Formula & Space group & System & Theory & V/N [Å3/atom] \\
\hline
CuLa₃ & Pnma, no. 62 & +1.5% biaxial strain in the (001) plane & DFT (PBEsol) & 29.7 \\
PdPtRhCr & P4mm, no. 99 & +1.5% biaxial strain in the (100) plane & DFT (PBEsol) & 14.0 \\